DFT results

CoCuSb [P4/nmm, tetragonal]
functional: r2SCAN
mean Co spin moment together with the spin it induces in its surroundings: 1.39 μB